Computed values

1. Cs₂CdCrCl₆ (space group P4₂/mnm): DFT (PBE) formation enthalpy -1.48 eV per atom
2. LuIr₃B₂ (space group P6/mmm): r2SCAN meta-GGA formation enthalpy -0.73 eV per atom
3. MnBe₂ (space group Fd-3m): r2SCAN meta-GGA formation enthalpy -0.24 eV per atom
4. Na₂NbO₂ (space group P6₃/mmc): r2SCAN meta-GGA formation enthalpy -1.87 eV per atom
5. Ti₄WSi₃ (space group P-31m), treated as non-magnetic: DFT (PBE) formation enthalpy -0.71 eV per atom
6. La₄PI₅ (space group C2/m): r²SCAN+rVV10 formation enthalpy -1.71 eV per atom
7. LiV₄O₄F (space group P2₁/m): r²SCAN+U formation enthalpy -2.31 eV per atom
8. TlLaBr₆ (space group R3): r2SCAN meta-GGA formation enthalpy -1.39 eV per atom
9. LiAgS (space group Fddd): r2SCAN meta-GGA formation enthalpy -0.82 eV per atom
10. Sr₂CaF₆ (space group P3₁12): r2SCAN meta-GGA formation enthalpy -4.23 eV per atom
11. TlLuMg₂O₅ (space group P6₃/mmc): r2SCAN meta-GGA formation enthalpy -2.42 eV per atom
12. CsAlTi₂O₆ (space group P-1): r²SCAN+rVV10 formation enthalpy -3.21 eV per atom